{"compound": "otherwise H-passivated (110) surface of Si", "system": "band of the Si-H stretch of SiH2 bonded to two Si (2 modes per cell) at the reacting site after the step Si2H6(g) → Si2H5* + H* (at two bonded surface atoms (bare Si and bare Si)), 1.3 nm² cell", "method": "GGA-PBEsol", "remark": "not checked against measurements; the product may have lower forms; rough, from few k-points", "infrared intensity (per cell, summed over both in-plane directions) [km/mol]": 140}
{"compound": "amorphous SiO2 surface with 4.1 OH groups per nm²", "system": "band of the antisymmetric deformation of CH3 bonded to N (the higher in wavenumber of 2 such; 2 modes per cell) at the reacting site after the step O-H* + O-Hf(NEtMe)3* → (O)2Hf(NEtMe)2* + HNEtMe (earlier: Hf(NEtMe)4 binds at O-H and loses NEtMe as HNEtMe), 1.5 nm² cell", "method": "GGA-PBEsol", "remark": "not checked against measurements; one small patch, and a learned potential made the glass; the product may have lower forms", "infrared intensity (per cell, field normal to the surface) [km/mol]": 11}